Nb1 Nd3 O7 (space group Cmc21, #36), temperature: 300 | r2SCAN | maximum directional lattice thermal conductivity at room temperature from the Boltzmann transport equation with r2SCAN: 3.01 W/(m K) | mean κ_lat at room temperature with no phonon–isotope scattering (r2SCAN phonon BTE): 2.32 W/(m K) | four-phonon (4ph) share of scattering among the phonons responsible for heat transport at room temperature from the Peierls–Boltzmann equation in r2SCAN: 14 % | phonon mean free path at which the normalized cumulative κL reaches 0.5 (BTE with r2SCAN, T = 300 K): 12.3 nm
Cl4 I1 Sc1 (space group C2/m, #12) | r²SCAN+rVV10 | static relative permittivity: 10.7
Cr1 H3 V1 (space group P4/nmm, #129) | r2SCAN | mass density: 4.66 g/cc | formation energy with respect to competing phases: 32 meV per atom | cohesive energy: 3.18 eV per atom | DOS at EF: 0.10 per eV per atom
Ge1 In1 O6 Sb1 (space group P312, #149) | r2SCAN | net spin moment: 0.00 Bohr magnetons per atom
F2 O3 Sc1 Ta1 (space group Pba2, #32) | G₀W₀@r²SCAN | calculated minimum direct gap minus fundamental gap from G0W0, excluding exciton binding: 0.77 eV
KZnAsO4 (space group Cc) | r2SCAN | E_form: -1.74 eV per atom
Na1 Pd1 Sn1 (space group Pnma, #62) | a learned potential, at 300 K with vibrations, on a structure that the potential relaxed and DFT didn't | finite-temperature volume V at room temperature (MLIP, vibrations included): 21.44 A^3/atom
KBiTi2O6 (space group Pmc21) | PBEsol | net spin moment: 0.00 Bohr magnetons per atom